{"compound": "CaCd2In", "space_group": "Fm-3m", "system": "on the lattice of CaAg2In", "method": "GGA-PBEsol", "density of states within about 0.2 eV of the Fermi level [states/eV per atom]": 0.304}